First-principles data

[DFT-r2SCAN] amorphous gallium zinc oxide with an atomic Ga:Zn ratio of 5:1, O atom (bonded to 3 Ga; 3.59 Å from the defect) at interstitial H (charge +1; as a hydroxyl; nearest metals Ga at 2.3 Å, Ga at 2.3 Å, Ga at 2.5 Å, Ga at 3.3 Å and Ga at 3.3 Å) (remark: not checked against measurements; a learned potential made the glass; without the cell's charged background, about 0.2 eV higher per unit of positive charge; with the core hole its sign may differ): initial-state ΔBE(O 1s) vs. the O mean in the defect-free film = 0.74 eV, initial-state O 1s core-level binding energy shift relative to the same atom in the defect-free structure = 0.02 eV
[DFT-r2SCAN] a Si vacancy near the interface of HfO2/SiO2 on Si(110), 6.5 Å into the Si from interface 1, the upper (110) face of Si against SiO2, at a site bonded to 4 Si (remark: one site in one model; a nearby site is lower; a lower state of another sort isn't counted; a broken-symmetry spin state; the same calculation in HSE06 missed its lab check): effective U for charge state +1 = 0.35 eV, effective U for charge state 0 = 0.53 eV, effective U for charge state -1 = 0.16 eV
[HSE06 on r2SCAN geometries] amorphous indium zinc oxide with an atomic In:Zn ratio of 1:5, Zn atom (bonded to 4 O at 1.92 to 2.01 Å), defect-free, quenched sample 3 (remark: such values missed their lab check; a learned potential made the glass; the sign means little, as η is near 1): zinc-67 quadrupolar coupling C_Q = -15.2 MHz
[harmonic transition-state theory on optB88-vdW//rev-vdW-DF2] Mo(C₆H₆)* dissociation into Mo* and C₆H₆* on O-precovered Mo(321) (16.2 O/nm²), 1.11 nm² cell (remark: the same calculation in rev-vdW-DF2 missed its lab check on clean surfaces' barriers; an adsorbed state may be short-lived; the surface itself rearranges; the layer rearranges into a higher form than its reference, and a lower one may exist; a lower path may have been missed; only an estimate, as no saddle converged): log₁₀ of the forward rate constant kf (s⁻¹) at 200 °C = -5.2, log₁₀ of the forward rate constant kf (s⁻¹) at 300 °C = -1.8, log₁₀ of the forward rate constant kf (s⁻¹) at 400 °C = 0.4
[PBEsol on r2SCAN+rVV10 geometries] a shorted capacitor of polar (Pca21) ZrO2 (001) between WSi2(110) electrodes, 8 cation planes thick, tetragonal WSi2 strained to fit the film, abrupt single-domain model, polarization counted from cubic fluorite (remark: not checked against measurements; the electrode is strained by up to 7.2%): internal electric field along the film normal (positive along the polarization) = 5.7 MV/cm
[DFT-HSE06] monoclinic HfO₂ [#14], C_O-Sn_Hf complex, on the O site with 3 Hf neighbours at a mean 2.08 Å, net spin 1 μB at charge +1 and 2 μB at charge 0 (remark: one charge is never the lowest (negative U); the spin is unsure; other motions may carry the capture; one vibration describes it poorly; the host also self-traps holes; from an extrapolated curve; such barriers missed their lab check, and real ones can be far lower): Marcus activation energy for hole capture by the defect in charge state 0 = 0.00 eV
[r2SCAN+rVV10] Pca2₁ Hf₀.₅Zr₀.₅O₂ with Mg on 3.12% and Ta on 6.25% of the cation sites, stress-free, one quasi-random Zr15Hf14Ta2MgO64 cell: mean net Bader charge of Ta = 3.04 e, mean net Bader charge of Hf = 2.73 e, mean net Bader charge of Zr = 2.69 e, mean net Bader charge of Mg = 1.78 e, mean net Bader charge of O = -1.35 e
[HSE06 on r2SCAN geometries] amorphous mixed oxide of indium, gallium and zinc in the atomic proportions 4:1:1, O atom (bonded to 4 In; 3.26 Å from the defect) at interstitial H (charge -1; as H on metal; nearest metals In at 1.8 Å, Zn at 2.0 Å, In at 2.6 Å, Ga at 3.0 Å and Ga at 3.2 Å) (remark: such values missed their lab check; a learned potential made the glass; usually not the lowest form at this charge; the sign means little, as η is near 1): C_Q (e²qQ/h) of ¹⁷O = -2.03 MHz
[DFT-PBEsol] ScN [Fm-3m], in tension along [111], other stresses relaxed (remark: not checked against measurements; in r2SCAN an instability sets in before the peak): engineering strain at the peak of the tensile stress–strain curve = 37.5 %
[HSE06-D3(BJ)//r2SCAN+rVV10 with a CCSD(T) cluster correction] α-cristobalite SiO2(101) with 4.9 single silanols per nm², reaction O-Ge(OEt)3* + NH3 → O-Ge(NH2)(OEt)2* + EtOH (co-reactant's ligand exchange; following O-H* + Ge(OEt)4 → O-Ge(OEt)3* + EtOH; the grafted Ge is bonded to one O of the surface), 1.63 nm² cell (remark: r2SCAN+rVV10 missed its lab check on barriers; a higher saddle may lie on the way): barrier height ΔE‡ referenced to the adsorbed reactant state = 1.05 eV, ΔETS (vs. separated reactants) = 0.31 eV, backward activation energy from the adsorbed product complex = 0.59 eV, maximum rise in energy from any state to a later one on the full reaction and desorption profile = 1.28 eV
[DFT-r2SCAN] amorphous mixed oxide of indium, gallium and zinc in the atomic proportions 1:3:6, O atom (bonded to 1 Ga and 3 Zn; 3.67 Å from the defect) at an O vacancy (charge +2; the missing O was bonded to 1 In and 3 Zn; nearest metals Zn at 2.2 Å, Zn at 2.2 Å, Zn at 2.3 Å, In at 2.4 Å and Zn at 3.0 Å) (remark: not checked against measurements; a learned potential made the glass; includes a lasting rearrangement of the glass; without the cell's charged background, about 0.2 eV higher per unit of positive charge; with the core hole its sign may differ): initial-state ΔBE(O 1s) vs. the O mean in the defect-free film = 0.51 eV, initial-state O 1s core-level binding energy shift relative to the same atom in the defect-free structure = 0.04 eV
[r2SCAN on HSE06 geometries] cubic Y2O3 [Ia-3], Ge on Y's site next to a vacancy of Y, charge -1, spin 1/2, on the Y site with 6 O at a mean 2.28 Å and the Y site with 6 O at a mean 2.28 Å, about C1 symmetry, nucleus: Y with 6 O at 2.20 to 2.49 Å, 2.21 Å from the atom with the most spin (remark: this charge is never the stable one; the isotropic part lacks core polarization): ⁸⁹Y isotropic hyperfine coupling constant = 8.90 MHz, A_dip(⁸⁹Y) (A∥ = A_iso + 2A_dip) = -0.12 MHz